Computed values

InAs (F-43m), (110)[1-10] shear loading, all other σij = 0 / RPBE (remark: the same calculation in r2SCAN missed its lab check; another distortion may set in much earlier) / τ_ideal (true shear stress, first peak) 4.04 GPa
NiSi2 (Fm-3m), fluorite-type structure, in shear on (001) along [110], other stresses relaxed / r2SCAN meta-GGA (remark: this method missed its lab check; in r2SCAN an instability sets in before the peak; the crystal gives way abruptly) / τ_ideal (true shear stress, first peak) 21.1 GPa
BaTiO3 (P4mm), tetragonal perovskite structure, in shear on (010) along [101], other stresses relaxed / RPBE (remark: the same calculation in r2SCAN missed its lab check; in r2SCAN the structure is unstable, or nearly so, even before it's strained; the structure may change to another form before the highest stress; the functionals may not fail in the same way; earlier instabilities weren't tested) / τ_ideal (true shear stress, first peak) 7.69 GPa
CoSi2 (Fm-3m), fluorite phase, (111)[11-2] shear deformation with the remaining strain components free to relax / RPBE (remark: the same calculation in r2SCAN missed its lab check; in r2SCAN an instability sets in before the peak) / τ_ideal (true shear stress, first peak) 17.6 GPa
BN (P6_3mc), wurtzite-type, sheared along [2-1-10] on (0001) with the remaining stresses relaxed to zero / HSE06 on r2SCAN geometries (remark: the same calculation in r2SCAN missed its lab check) / estimated ideal shear strength (ISS) at the peak strain from r2SCAN 76.8 GPa
PtAl2 (Fm-3m), fluorite phase, (110)[1-10] shear deformation with the remaining strain components free to relax / RPBE (remark: the same calculation in r2SCAN missed its lab check; in r2SCAN an instability sets in before the peak; the crystal gives way abruptly) / τ_ideal (true shear stress, first peak) 16.8 GPa
Co (P6_3/mmc), (0001)[1-100] shear loading, all other σij = 0 / r2SCAN meta-GGA (remark: the same calculation in PBEsol missed its lab check; this functional wrongly puts hcp cobalt above fcc, which may make its peak early) / τ_ideal (true shear stress, first peak) 3.77 GPa
CoSi (P2_13), B20 structure, (001)[010] slip system sheared, remaining stresses relaxed / GGA-PBEsol (remark: the same calculation in r2SCAN missed its lab check) / τ_ideal (true shear stress, first peak) 16.0 GPa
CdSe (P6_3mc), wurtzite-type, sheared along [-12-10] on (10-10) with the remaining stresses relaxed to zero / RPBE (remark: the same calculation in r2SCAN missed its lab check) / τ_ideal (true shear stress, first peak) 2.56 GPa
GeTe (R3m), polar rhombohedral structure, shear along [-12-10] on (10-11), other stresses fully relaxed / HSE06 on r2SCAN geometries (remark: the same calculation in r2SCAN missed its lab check; a rough estimate, from a coarse k-mesh; the functionals may not fail in the same way) / estimated ideal shear strength (ISS) at the peak strain from r2SCAN 2.49 GPa
Ni3Sn4 (C2/m), Ni3Sn4-type structure, axes b < c < a, β = 105°, in shear on (010) along [001], other stresses relaxed / r2SCAN meta-GGA (remark: this method missed its lab check) / τ_ideal (true shear stress, first peak) 8.28 GPa / normalized ideal shear strength τ_max/G 0.138
InP (F-43m), ordered Al-for-In substitution (1 per 8 In sites), F-43m In7AlP8 cell, zero net charge, (111)[11-2] shear deformation with all other strains free to relax / HSE06 on r2SCAN geometries (remark: not checked against measurements; earlier instabilities weren't tested) / estimated ideal shear strength (ISS) at the peak strain from r2SCAN 5.62 GPa
CuI (F-43m), (111)[1-10] shear loading, all other σij = 0 / GGA-PBEsol (remark: the same calculation in r2SCAN missed its lab check; another distortion may set in much earlier) / τ_ideal (true shear stress, first peak) 2.78 GPa
AlN (P6_3mc), ordered Bi-for-N substitution (1 per 8 N sites), hexagonal wurtzite, P3m1-symmetric Al8N7Bi cell with no net charge, shear deformation in the (10-10)[-12-10] system, otherwise stress-free / HSE06 on r2SCAN geometries (remark: not checked against measurements; earlier instabilities weren't tested) / estimated ideal shear strength (ISS) at the peak strain from r2SCAN 8.72 GPa
AlAs (F-43m), sheared along [11-2] on the (111) plane with hydrostatic pressure held at 8 GPa, remaining stresses relaxed, stress and strain referenced to the hydrostatically compressed crystal / r2SCAN meta-GGA (remark: not checked against measurements) / τ_ideal (true shear stress, first peak) 4.94 GPa / engineering shear strain at peak shear stress 31.5 %
VSi2 (P6_222), C40 phase, pure shear stress on the (11-21) plane in the [-12-1-3] direction / GGA-PBEsol (remark: the same calculation in r2SCAN missed its lab check) / τ_ideal (true shear stress, first peak) 22.5 GPa
Zr (P6_3/mmc), (10-10)[-12-10] shear loading, all other σij = 0 / r2SCAN meta-GGA (remark: this method missed its lab check) / τ_ideal (true shear stress, first peak) 3.04 GPa / normalized ideal shear strength τ_max/G 0.068